We ran PBE+D3(BJ) on a sheet of ε-GaTe (space group P-6m2) (1 layer) and found that its electron affinity (EA) is 3.80 eV.
When the (11-20) face of Cu<sub>2</sub>InAlO<sub>4</sub> (space group P-3m1) (film 7.7 angstroms in thickness) is calculated with PBEsol, the electron affinity (EA) is 4.22 eV.
When the (11-20) face of In<sub>4</sub>GaP<sub>5</sub> (space group R3m) (film 8.2 angstroms in thickness) is calculated with r2SCAN+D3(BJ)-ATM, the electron affinity (EA) is 3.85 eV.
We ran r2SCAN on the (100) surface of GaAl4Sb5 (space group Imm2) (8.7 Å film) and found that its electron affinity (EA) is 4.05 eV.